Computed values

Task: estimate the rev-vdW-DF2 result for the reaction acac* + CH3CH2OH* → Hacac* + CH3CH2O* on Cu(111) (Hacac: acetylacetone (enol), acac: acetylacetonate) (remark: not checked against measurements).
Answer: reaction energy for separately adsorbed reactants and products -0.19 eV

Task: estimate the DD-PBE0 on HSE06 geometries result for substitutional Hg (Hg_C) in C [Fd-3m] (charge -1, spin 1/2, about C3v symmetry, nucleus: C with 3 C at 1.48 to 1.51 Å and 1 Hg at 1.92 Å, 3.12 Å from the atom with the most spin, mean of 3 alike).
Answer: ¹³C isotropic hyperfine parameter a_iso 2.50 MHz, b(¹³C) (where A∥ = a + 2b) 6.02 MHz and ∫(ρ↑ − ρ↓) dV over the atom's Voronoi cell 0.046 electrons

Q: What does RPBE ΔSCF on r²SCAN+rVV10 geometries give for an O atom (bonded to H and C, and to Ru of the surface; donating an H bond to O) of intact adsorbed 2,2,6,6-tetramethyl-3,5-heptanedione (enol) on uncovered (0001) face of ruthenium (adsorbate coverage of 0.63 per nm²) (remark: not checked against measurements)?
A: The core-level O 1s binding-energy shift (relative to O bonded to H and C in gaseous Hthd, after adding the adsorbate-free surface's work function) is -1.33 eV.

Q: What does RPBE//rev-vdW-DF2 give for *NH2N → *NH2 + *N over Pt(111)?
A: The activation barrier relative to the adsorbed reactant is 1.07 eV.

Q: What does PBEsol on HSE06 geometries give for the Pt–Se complex (Pt_Si–Se_Si) in diamond cubic Si [Fd-3m] (charge 0, spin 1, about C3v symmetry, nucleus: Si with 4 Si at 2.36 Å, 3.81 Å from the atom with the most spin, mean of 6 alike) (remark: the ground state is unsure; a mean over unlike nuclei or directions; not a gapped ground state in this method; sensitive to the k-mesh)?
A: The ∫(ρ↑ − ρ↓) dV over the atom's Voronoi cell is 0.027 electrons.

Q: What does r²SCAN-D4//ωB97X-D3(BJ) give for the gas-phase reaction W(OH)3Br2 + H2O → W(OH)4Br + HBr (remark: the same calculation in ωB97M-V missed its lab check on activation energies; strong spin-orbit coupling is left out)?
A: The transition-state enthalpy (298 K, doublet, step 1 of 2) relative to infinitely separated reactants is -28.4 kJ/mol.

Q: What does HISS give for a Ga dangling bond (backed by three N) with added SH near the interface of Al2O3 on Al0.25Ga0.75N(0001) (depth 0.8 Å in the Al0.25Ga0.75N, Ga-polar (0001) face against Al2O3, interface 1) (remark: one site in one model; a lower structure may be missing; the passivant also bonds to other atoms; the passivant doesn't stay bonded at the defect; the defect moves or rebonds away from this site; a nearby site is lower; a lower state of another sort isn't counted; its depth differs with its charge; the same calculation in HSE06 missed its lab check)?
A: The (+2/+1) charge transition level above the VBM of Al0.25Ga0.75N is 1.11 eV and the (+1/0) charge transition level above the VBM of Al0.25Ga0.75N is 1.83 eV.

Task: estimate the LC-ωPBE-D3(BJ)/SMD//B3LYP-D4 result for the aqueous cleavage of the Si-O bond of Si(CH3)(OH)2-OSiH3 (a cluster model of a low-k organosilicate) by water (helped by acetic acid) (3 additional explicit water molecules, 1 M etchant, associative mechanism) (remark: this method missed its lab check).
Answer: overall free-energy barrier ΔG‡ (25 °C, largest climb from the reactants or any earlier minimum) 91.0 kJ/mol and log10 of the pseudo-first-order Eyring rate constant per bond in s⁻¹ at 25 °C and 1 mol/L etchant -3.1

Task: estimate the r²SCAN+rVV10 result for a free-standing (011) film of 8 cation layers cut from non-polar orthorhombic (Pbcn) HfO2 (indexed on a 4.9 × 5.7 × 5.2 Å cell, with 3 H2O taken up on each face per 38 Å² cell) (remark: not checked against measurements).
Answer: average cation Bader charge in cation layer 1 from the surface (averaged over both surfaces) 2.67 e, average cation Bader charge in cation layer 2 from the surface (averaged over both surfaces) 2.66 e, average cation Bader charge in cation layer 3 from the surface (averaged over both surfaces) 2.66 e and average cation Bader charge in cation layer 4 from the surface (averaged over both surfaces) 2.67 e

Task: estimate the r2SCAN meta-GGA result for a Zn atom (neighbours O at 1.87, 1.99, 2.02 and 2.03 Å; nearest metal Zn at 2.95 Å; 4.84 Å from the defect) at an O vacancy with one H 3.1 Å away (charge 0; as H on metal; the missing O was bonded to 2 Ga and 1 Zn; the metals nearest to the vacant site are In at 1.9 Å, Zn at 2.2 Å, Ga at 2.7 Å, In at 3.0 Å and Ga at 3.1 Å) in amorphous multicomponent oxide with In, Ga and Zn cations in a mole ratio of 1:1:2 (remark: a learned potential made the glass; it may ionize in a larger cell; this form is never the stable one in HSE06).
Answer: s-projected atomic spin population (PAW sphere) 0.004 electrons, α minus β p-electron population in the atom's PAW sphere 0.003 electrons and spin-up minus spin-down d occupation in the atom's PAW sphere 0.003 electrons

Task: estimate the PBEsol ΔSCF on r²SCAN+rVV10 geometries result for a surface O atom (bonded to 4 Ga; 1.6 Å below the adsorbate-free surface's top heavy atom) beside reacted AlMe3 (split into C2H6Al (on Ga and O) and CH3 (on Ga)) on bare β-Ga2O3(010) (coverage 0.73 per nm²) (remark: its lab check passed, but had no case like this; the surface is metastable, as it has a lower form; other products may be lower).
Answer: O 1s binding energy (referenced to the vacuum level of the adsorbate-free surface, calibrated to one measured line) 536.92 eV and XPS chemical shift of O 1s from the substrate component 0.49 eV

Task: estimate the r2SCAN meta-GGA result for an H atom (neighbours Ga at 1.55 Å (which has 4 O); nearest O at 2.56 and 2.61 Å) at an O vacancy holding one H (charge -1; as H on metal; the missing O was bonded to 1 In and 2 Ga; nearest metals Ga at 1.7 Å, Ga at 1.9 Å, In at 1.9 Å, In at 3.2 Å and In at 3.3 Å) in In-Ga-O in the amorphous phase (In:Ga at. ratio 2:1) (remark: such values missed their lab check, which had only other elements; a learned potential made the glass; it may ionize in a larger cell; metals trap two of the electrons, and in HSE06 such forms are almost never as stable as charge +1).
Answer: NQCC C_Q for ²H 0.075 MHz and quadrupolar asymmetry parameter ηQ 0.08

Task: estimate the r²SCAN on HSE06 geometries result for Zn on Si's site in 4H-SiC [P63mc] (4H polytype, charge -1, spin 1/2, on the hexagonal site of Si, about Cs symmetry, nucleus: C with 4 Si at 1.88 to 1.90 Å, 6.32 Å from the atom with the most spin, mean of 2 alike) (remark: in a test radical the isotropic part was over 25% off the all-electron value).
Answer: ¹³C isotropic hyperfine parameter a_iso 6.26 MHz and b(¹³C) (where A∥ = a + 2b) 2.94 MHz

Task: estimate the r²SCAN with HSE06 band edges result for Au at an interstitial site (Au_i) in tetragonal perovskite TiBaO3 (remark: the perfect host is probably unstable at 0 K; a lower state may be missing; spin-orbit coupling matters here, and is left out; less sure for a partly filled d or f shell; the host's gap is unsure).
Answer: charge-state transition level (3+/+) referenced to the VBM 2.33 eV and charge-state transition level (3+/+) under the CBM 0.98 eV

Q: What does optB88-vdW//rev-vdW-DF2 give for Ni(dmap)2 adsorbed on Al/Ni-terminated NiAl(110) precovered with 1.8 dmap per nm² (1.64 nm² cell, dmap: 1-dimethylamino-2-propoxide) (remark: the same calculation in rev-vdW-DF2 missed its lab check on clean surfaces; the search may have missed a lower arrangement of the layer; the clean surface was searched harder than the layer; it binds differently on the clean surface)?
A: The adsorption energy difference from the bare surface (positive if weaker) is 1.27 eV.

Task: estimate the rev-vdW-DF2 result for the reaction Ni(tmeda)Cl2* → Ni(CH3N(CH2)CH2CH2N(CH3)CH3)Cl2* + H* on Ni/Si-terminated NiSi(111) precovered with 2.6 H per nm² (1.54 nm² cell, tmeda: tetramethylethylenediamine) (remark: this method missed its lab check on clean surfaces' barriers; only an estimate, as no saddle converged; it binds differently on the clean surface).
Answer: transition-state energy relative to that on the clean surface, both referenced to the gas phase 1.03 eV

Q: What does ωB97M-V//ωB97X-D3(BJ) give for the gas-phase reaction Ta(CH3)3ClF + HF → Ta(CH3)3F2 + HCl (remark: this method missed its lab check on activation energies)?
A: The ΔH‡(298 K) relative to separated reactants on the singlet surface is 16.0 kJ/mol.

Task: estimate the PBEsol on HSE06 geometries result for Ru on Ge's site in diamond-cubic Ge [Fd-3m] (at the measured lattice, charge -1, spin 1/2, about C3v symmetry, nucleus: Ge with 4 Ge at 2.44 to 2.45 Å, 10.16 Å from the atom with the most spin, mean of 3 alike) (remark: sensitive to the k-mesh; the isotropic part lacks core polarization).
Answer: ⁷³Ge isotropic HF parameter a -7.88 MHz and ⁷³Ge axial hyperfine parameter b (defined by A∥ = a + 2b) -0.23 MHz

Task: estimate the HSE06 hybrid DFT result for a P-on-Ge substitution (P_Ge) in hexagonal GeO2 (total spin moment of 1 μB in the 0 charge state and 0 μB in the -1 charge state) (remark: one charge is never the lowest (negative U)).
Answer: charge-state transition level (0/−) referenced to the VBM 4.25 eV and charge-state transition level (0/−) under the CBM 1.33 eV

Q: What does r²SCAN-D4/SMD//B3LYP-D4 give for the acetic acid attack in water that cleaves the Ga–As bond of a Ga(OH)2(H2O)-AsH2 cluster used to model GaAs (pathway with the entering group first bound to the metal, at 1 M etchant with 3 more explicit waters) (remark: this method missed its lab check; the change with temperature is unreliable; the metal has fewer neighbors than in many solids, so may react far more easily than its film; the metal may hold too few waters; ωB97M-V's barriers on metals are below measured ones)?
A: The log10 of the pseudo-first-order Eyring rate constant per bond in s⁻¹ at 80 °C and 1 mol/L etchant is 3.2.

Q: What does HSE06 on r²SCAN geometries give for a Ga atom (bonded to 4 O; 2.40 Å from the defect) at interstitial H (charge -1; as a hydroxyl; nearest metals Zn at 2.4 Å, Ga at 2.4 Å, Ga at 2.4 Å, Ga at 2.5 Å and Ga at 2.7 Å) in amorphous multicomponent oxide with In, Ga and Zn cations in a mole ratio of 1:4:1 (remark: such values missed their lab check; a learned potential made the glass; metals trap two of the electrons, and in HSE06 such forms are almost never as stable as charge +1; includes a lasting rearrangement of the glass)?
A: The ⁷¹Ga quadrupole coupling C_Q (eQV_zz/h) is -26.1 MHz.

Task: estimate the DFT (PBEsol) result for interstitial H at the coincidence interface of Al-terminated θ-CuAl2(001) with Ti(0001) (one solute atom per 1.08 nm², matched at 3:15 surface cells, rotated by 15°, Ti strained by 0.1% and -3.6%) (remark: the same calculation in r2SCAN missed its lab check; an idealized interface, with no sites tried inside the Ti; the partner has distorted; the interface was relaxed in a higher electronic state; the conductor would break within itself first; the fracture surfaces are metastable).
Answer: free-surface minus interface segregation energy per solute atom (Rice-Wang, negative = embrittling), with the solute on the Ti fracture surface -0.22 eV

Task: estimate the HSE06 hybrid DFT result for polar orthorhombic (Pca21) ZrO2 with Al on 3.12% of the cation sites and H on 1.56% of the anion sites (fully relaxed (zero stress), one Zr31AlO63H SQS realization, single ferroelectric domain, Voigt axes 1 ∥ long lattice vector and 3 ∥ P counted from fluorite) (remark: not checked against measurements).
Answer: piezoelectric coefficient e33 -1.57 C/m², piezoelectric coefficient e31 -2.07 C/m², piezoelectric coefficient e32 -1.80 C/m², piezoelectric coefficient e15 -0.36 C/m² and piezoelectric coefficient e24 0.66 C/m²

Task: estimate the PBEsol on rescaled r²SCAN geometries result for a free-standing 0.99 nm thick (110) film of Al2Cu [I4/mcm] (9-atomic-layer slab with two Al-terminated surfaces, each cleaved 1.35 Å above the underlying Al layer, top side carrying an ordered Cl adlayer of 4.9 × 10¹⁴ atoms/cm²).
Answer: N(EF) per atom of the conductor 0.356 states/(eV atom)